ZnAl2O4 spinel (space group Fd-3m), partner: Pd(001) by r2SCAN+rVV10 -> DFT (r2SCAN+rVV10) work of adhesion to the palladium (001) surface 1.48 J m⁻², wetting ratio W_ad/2γ with Pd(001) (r²SCAN+rVV10) 0.35, excess energy per unit area of the interface with palladium (001) at the r²SCAN+rVV10 level 2.54 J m⁻²